Calculated properties

La2Ru3RhGe4 in P-4m2, neutral La-on-Ru antisite (site 1 of 3), 30-atom cell | DFT-HSE06 | density of states within about 0.4 eV of the Fermi energy 0.387 states/eV per atom
cubic Pb3Se4Zn in Pm-3m | DFT-PBEsol | formation energy from the elements -0.40 eV per atom
tetragonal Au2FePd5 in I4/mmm, point defect Os_Fe, 1 in 4 | DFT-PBEsol | ΔE_sub 1.74 eV
cubic Nb (1 1 1) in Fd-3m, 15.4 Å film | r2SCAN+SOC | work function Φ 4.22 eV [measured: Nb (Im-3m): work function = 4.37 eV (single crystal, (111) face, recommended from several methods)]
BeHg3Te2S2 in Cmm2 | SevenNet-0 (machine-learned potential) | largest normal-mode wavenumber at the simulation cell's Brillouin-zone center 451.6 cm^-1
tetragonal ordered Sn0.5Ge0.5Te2 in I-4 | DFT-r2SCAN (remark: doubtful: it relaxed to a cell whose proportions differ from the given one's by over 8%) | effective mass of electrons 0.46 m_e
trigonal ordered In0.5Al0.5As0.5Sb0.5 in P3m1, point defect Sn_As (next to 1 Al and 3 In), 1 in 8 | DFT-r2SCAN | a-axis lattice constant 4.326 Å | lattice parameter c 14.41 Å | ⟨d_NN⟩ (dopant site, 4-fold coordination) 2.697 Å | relative change in volume per atom 1.350 %
YScCuS2Te2O14 in P1 | B3LYP | maximum local spin moment 0.718 μB
tetragonal Al2SSi in I-42d, point defect Zn_Al, 1 in 32 | DFT-HSE06 (remark: doubtful) | calculated largest eigenvalue gap in the neighborhood of the Fermi level 0.753 eV
monoclinic Al3Ir14Pt in Pm, far pair | DFT-r2SCAN | density of states within about 0.4 eV of the Fermi energy 0.815 states/eV per atom | defect–defect interaction energy (negative if attractive) 0.122 eV
cubic InPt7 in Fm-3m, point defect Ag_In, 1 in 4 | HSE12 | density of states within about 0.4 eV of the Fermi energy 0.736 states/eV per atom
LaNi2Ga in R-3m | DFT-r2SCAN | formation energy from the elements -0.51 eV per atom
rhombohedral Al2Ga2NP3 (11-20) in R3m, 7.3 Å film | mBEEF (remark: doubtful: it includes the strain energy of another functional's geometry) | surface energy 0.51 J/m2
orthorhombic LiO2 (0 0 1) in Pbca, 11.0 Å film | DFT-HSE06 | calculated minimum direct energy gap 2.027 eV
monoclinic AgCl4F2FrSn in C2 | DFT-PBEsol | effective mass of electrons 0.73 m_e
rock-salt PSc in Fm-3m, point defect S_P, 1 in 27 | DFT-PBEsol | density of states within about 0.4 eV of the Fermi energy 0.148 states/eV per atom